Computed values

Within DFT (PBEsol), 10H-SiC (P3m1, No. 156) ((0001) biaxial strain, ε = +3.6%) is found to have a strain along the (0001) plane normal of -0.711 %.
C15 YRh2 (-2.25% (001) biaxial strain, out-of-plane dimension fixed) was studied in DFT (PBEsol), where its average nearest-neighbour interatomic distance equals 2.724 Å, its shortest Y–neighbor distance in the first coordination shell equals 3.024 Å and its maximum distance from Y to its first-shell neighbors equals 3.177 Å.
LiAuPbN2 (P-4m2, No. 115) was studied in PET-OMat-S (machine-learned potential), where its softest optical mode frequency at q = 0 (negative if unstable) equals -87.70 cm^-1.
Within PET-OMat-S (machine-learned potential), Al5InSb6 (P31m, No. 157) ((0001) biaxial strain, ε = +2%) is found to have a cell volume per atom of 32.2 A^3/atom.